YZrGe (space group I4/mmm)
functional: r2SCAN
bulk modulus under hydrostatic loading: 81.6 GPa

Zn3(AsO4)2 (space group C2/c)
functional: r2SCAN
bulk modulus under hydrostatic loading: 10.4 GPa

ScIn<sub>3</sub>S<sub>6</sub> (space group P2<sub>1</sub>/m)
functional: r2SCAN
bulk modulus under hydrostatic loading: 68.5 GPa

Mg<sub>3</sub>VRh<sub>4</sub> (space group P4/mmm)
functional: r2SCAN
bulk modulus under hydrostatic loading: 144 GPa

V<sub>10</sub>Si<sub>6</sub>P (space group P-31m)
functional: r2SCAN
bulk modulus under hydrostatic loading: 198 GPa

HfO(SO4) (space group Pnma)
functional: r2SCAN
bulk modulus under hydrostatic loading: 113 GPa

V7Co (space group I4/mmm)
functional: r2SCAN
bulk modulus under hydrostatic loading: 167 GPa

Zr6RuIn2 (space group P-62m)
functional: r2SCAN
bulk modulus under hydrostatic loading: 103 GPa